First-principles data

HSE06 predicts that Ag2Ba (P6/mmm, hexagonal) has a DOS within ~0.4 eV of EF of 0.349 states/eV per atom.